First-principles data

r²SCAN+rVV10 gives Ni(001)/TiO₂(110) (rutile structure) a vertical distance across the interface of 1.37 Å.

r²SCAN+rVV10 predicts that P-3m1 SiTe2(01-11) on Fm-3m TaN(100), fit 2 has a W_sep of 1.69 J/m^2, a minimum interfacial distance of 2.61 Å and a Φ(SiTe₂) − Φ(TaN) of 1.84 eV.

r²SCAN+rVV10 predicts that orthorhombic SrZrO₃(010) on top of KZnF₃(100) has a W_sep of 2.28 J/m^2, a minimum interfacial distance of 1.93 Å and an interface dipole Δ of -1.55 eV.

DFT-r2SCAN gives Yb on Ga2AsSb(110) a γ_int of -2.01 J/m^2.

r²SCAN+rVV10 with HSE06 band edges predicts that a Ni₃Se₂(011̄2)/SrBiO₃(010) Schottky contact (remark: this method failed a lab check: a barrier's change between two metals on one substrate) has an n-type Schottky barrier height of 0.544 eV and a p-type Schottky barrier height of 0.546 eV.

r²SCAN+rVV10 predicts that SrMg₂N₂(101̄1) on top of TiO₂(100) [P4₂/mnm] has a W_sep of 0.810 J/m^2, a minimum interfacial distance of 2.09 Å and an interface dipole Δ of -2.10 eV.

r²SCAN+rVV10 with HSE06 band edges predicts that 1L-MoSi₂N₄ on a Cd(101̄0) electrode (remark: this method failed a lab check: a barrier's change between two contacts, against spectra) has an n-type Schottky barrier height of 0.336 eV and a p-type Schottky barrier height of 2.04 eV.

r²SCAN+rVV10 predicts that Ba₃V₂O₈(0001) on top of SrMg₂As₂(0001) has a W_sep of 0.648 J/m^2, a minimum interfacial distance of 2.00 Å and an interface dipole Δ of -2.34 eV.